DFT results

Crystal; Case; Functional; Computed thin-slab band gap with surface states for the starting surface [eV]; Position of the slab's highest filled level on the vacuum scale prior to the reaction step [eV]; Vacuum-aligned lowest empty level of the slab before the surface reaction [eV]; Computed thin-slab Eg at the TS including surface states [eV]; Computed E_LUMO − E_HOMO of the thin slab after the step (surface states counted, any volatile product removed) [eV]; top of the slab's occupied states referenced to vacuum after the step once any gaseous product has left [eV]
α-cristobalite SiO2(101) surface with 4.9 single silanol groups/nm²; "reaction O-Zr(NEtMe)(OH)2* + H2O → O-Zr(OH)3* + HNEtMe (co-reactant's ligand exchange; following O-H* + Zr(NEtMe)4 → O-Zr(NEtMe)3* + HNEtMe and then O-Zr(NEtMe)3* + H2O → O-Zr(NEtMe)2(OH)* + HNEtMe and then O-Zr(NEtMe)2(OH)* + H2O → O-Zr(NEtMe)(OH)2* + HNEtMe; the grafted Zr is bonded to one O and one OH of the surface), 1.63 nm² cell"; HSE06-D3(BJ)//r2SCAN+rVV10; 5.03; -6.07; -1.04; 4.94; 7.46; -8.61